Computed values

| Formula | Space group | System | Functional | Remark | Result | measured |
|---|---|---|---|---|---|---|
| InAuO2 | P63/mmc | - | GGA-PBEsol | - | formation energy per atom -1.00 eV per atom | - |
| NaScTe₂ | P-3m1, No. 164 | - | HSE | - | calculated minimum direct band gap 2.130 eV | - |
| Ba₃AsCl₃ | Pm-3m, No. 221 | - | GGA-PBEsol | - | bulk modulus K 31 GPa | - |
| Ni₂Ag₃ | R-3m, No. 166 | - | rVV10 | - | density of states within about 0.2 eV of the Fermi energy 0.821 states/eV per atom; spin polarization around the Fermi energy -32.69 % | - |
| HgMgZnS₂Se | Pm, No. 6 | - | MACE-MPA-0+D3(BJ) (machine-learned potential) | - | formation energy per atom -0.79 eV per atom | - |
| Al₃NP₂ | Imm2, No. 44 | - | HSE | - | calculated VBM–CBM gap 1.04 eV | - |
| Pb3SeTe2 | Immm | +1% biaxial strain in the (001) plane | LC-ωPBE | - | calculated VBM–CBM gap 4.33 eV | - |
| LiCu₂Rh₃S₆ | R-3, No. 148 | - | HSE | - | theoretical density 5.756 g/cm³; mean distance to the closest neighbouring atom 2.434 Å; unit-cell edge length a 6.135 Å; lattice parameter c 16.86 Å; average nearest-neighbor distance around Li (CN = 8) 2.644 Å; average nearest-neighbor distance around Cu (CN = 8) 2.639 Å | - |
| In₂Ga₂As₃P | R3m, No. 160 | - | vdW-DF-cx | doubtful: it includes the strain energy of another functional's geometry | formation energy referenced to the R-3m phases of InGaP₂ and InGaAs₂ 4.299 meV per atom | - |
| NaAgCdSiO4 | I-4 | - | HSE | - | calculated VBM–CBM gap 2.47 eV | - |
| SrGe₄O₉ | C2, No. 5 | constrained to the CaGe₄O₉ lattice | r²SCAN | - | calculated VBM–CBM gap 4.15 eV | - |
| Bi₂O₂S (bismuth oxysulfide) | Pnnm, No. 58 | - | DSH | - | calculated VBM–CBM gap 1.53 eV | - |
| CaLa2SnO | P4/mmm | - | vdW-DF3-opt2 | - | density of states within about 0.2 eV of the Fermi energy 0.838 states/eV per atom | - |
| Y₂Cl₂IBr₃ | P1, No. 1 | - | rVV10 | - | calculated VBM–CBM gap 3.09 eV | - |
| Se2S | C2 | - | r2SCAN+D3(BJ) | doubtful: it relaxed to a cell whose proportions differ from the given one's by over 8%; without LO-TO splitting | maximum zone-center phonon frequency (no LO-TO splitting) 335 cm-1 | - |
| ScNiAs | F-43m | -1% biaxial strain in the (001) plane | HSE | - | calculated minimum direct band gap 1.641 eV | - |
| Mg₂Rh₂P | P4/mbm, No. 127 | - | r²SCAN | - | average volume per atom 15.7 Å^3/atom | - |
| SnTi₂Se₆ | C2/m, No. 12 | - | HLE17 | - | calculated VBM–CBM gap 0.16 eV | - |
| Mg₂Zn₃S₃Te₂ | R3m, No. 160 | uniaxial ε_[1-100] = +2%, ε_⊥ = 0 | PET-OMat-S (machine-learned potential) | - | lowest zone-center optical phonon frequency (negative if imaginary) 25.98 cm-1 | - |
| Y₅SbP₄ | Immm, No. 71 | - | SevenNet-l3i5 (machine-learned potential) | - | shear modulus (VRH average) 42.19 GPa; isotropic Young's modulus in the Voigt–Reuss–Hill (VRH) scheme 108.1 GPa; Poisson's ratio (Hill) 0.281; aggregate compressional wave velocity V_P 5.412 km/s; polycrystalline transverse sound velocity 2.989 km/s; Debye temperature (elastic) 342.5 K | - |
| CsLiNiF6 | P312 | on the lattice of CsLiPdF6 | DD-RSH-CAM | - | calculated minimum direct band gap 8.866 eV | - |
| AuIrO₂ | P6₃/mmc, No. 194 | - | SG4 | - | Debye temperature (elastic) 254.7 K | - |
| ZrPd2P2 | P-3m1 | - | r2SCAN+rVV10 | - | average volume per atom 16.4 Å^3/atom | - |
| LaCu₂Ni₃ | P6/mmm, No. 191 | - | optB86b-vdW | - | formation energy per atom -0.27 eV per atom | formation enthalpy -128.3 kJ/mol (298 K) |